Calculated properties

compound & symmetry & case & theory & remark & result \\
\hline
Ni3In & Pm-3m & -1% uniaxial strain along [110] & MACE-MPA-0 (machine-learned potential) & - & volume 13.0 Å3/atom \\
cubic Ti2Ru6B (titanium ruthenium boride) & Fm-3m & - & SCAN+rVV10 & - & volume 13.2 Å3/atom \\
1T-TaSe2 & P-3m1 & +1% uniaxial strain along [1-100] & rVV10 & - & mean density of states in a window of roughly ±0.2 eV centred on EF 0.570 states/eV per atom; average electron speed at the Fermi level 4.814 10⁵ m/s; elastic strain energy 0.874 meV atom⁻¹; uniaxial stress (tension positive) 1.135 GPa \\
half-Heusler ZrRuTe & - & - & SCAN+rVV10 & - & volume 20.3 Å3/atom \\
orthorhombic K4 Li2 Na2 Se1 Te3 & Fmm2 & - & PET-OMat-S (machine-learned potential) & - & GH 10.18 GPa; Hill Young's modulus EH 25.75 GPa; maximum zone-centre phonon frequency ω_max of the modelled cell 270.8 cm-1; enthalpy of mixing ΔH_mix from the P-4m2 end members K2NaLiTe2 and K2NaLiSe2 6.869 meV atom⁻¹; νH 0.264; isotropic aggregate VP 3.290 km s⁻¹ \\
hexagonal C1 N4 Nb4 V1 & P-6m2 & - & GGA-PBEsol & - & bulk modulus 325 GPa \\
orthorhombic Sr-Ca-Au-Zn compound SrCaAuZn & Amm2 & - & PET-OMAD-S (machine-learned potential) & - & bulk modulus 36 GPa \\
monoclinic YAgS2 (yttrium silver sulfide) & P2/m & - & r2SCAN+D3(BJ) & - & volume 22.5 Å3/atom \\
monoclinic Bi1 In1 S6 Sb2 & Cm & - & r2SCAN+D3(BJ) & without LO-TO splitting & highest Γ-point phonon frequency 302 cm-1 \\
hexagonal Mg-Zn-Ga-Al compound Mg3ZnGa2Al3 & P-62m & - & r²SCAN & - & ΔEf -0.11 eV/atom \\
orthorhombic Ag-In compound Ag2In & Cmcm & +0.75% biaxial strain in the (001) plane & r²SCAN & - & volume 19.1 Å3/atom \\
tetragonal Hf-Pt-Ag compound HfPtAg & I4mm & - & MACE-MPA-0 (machine-learned potential) & - & GH 54.56 GPa; Hill Young's modulus EH 146.7 GPa; single-crystal elastic constant C11 192.3 GPa; single-crystal elastic constant C12 154.6 GPa; single-crystal elastic constant C13 113.5 GPa; single-crystal elastic constant C33 272.1 GPa \\
tetragonal Ta-V-Cu-Zn compound TaVCu6Zn4 & I4/mmm & - & SOGGA & - & mean density of states in a window of roughly ±0.4 eV centred on EF 0.487 states/eV per atom \\
tetragonal Ta-Ni compound TaNi & P4/mmm & - & r²SCAN & - & volume 14.0 Å3/atom \\
trigonal SrCa2Se3 (strontium calcium selenide) & P-3m1 & - & OFR2 & - & ΔEf -2.16 eV/atom \\
cubic Be-Pt compound Be5Pt & F-43m & -1.2% biaxial strain in the (001) plane & r²SCAN & - & volume 8.7 Å3/atom \\